First-principles data

underdense amorphous InGaZnO4 of density 5.53 g/cm³, H atom (neighbours In at 1.94 Å (which has 4 O), In at 1.97 Å (4 O); nearest O at 2.66 and 2.71 Å) at an O vacancy holding one H (charge +1; as H on metal; the missing O was bonded to 4 In; nearest metals In at 2.2 Å, In at 2.3 Å, In at 2.5 Å, In at 2.5 Å and Ga at 3.5 Å) | HSE06 on r2SCAN geometries (remark: such values missed their lab check, which had only other elements; a learned potential made the glass) | nuclear quadrupole coupling constant C_Q of ²H: -0.032 MHz | η (EFG): 0.75